DFT results

DFT (r2SCAN) predicts that C substituting for Si at the (113) twin boundary in C54 TiSi2 (one solute atom per 0.72 nm², with a the shortest axis and c the longest) (remark: not checked against measurements; the solute relaxes over 1 Å off that site) has a segregation energy from its most stable form, off the lattice sites beside an empty Si site, in bulk TiSi2 (negative if bound) (most stable site) of -1.82 eV.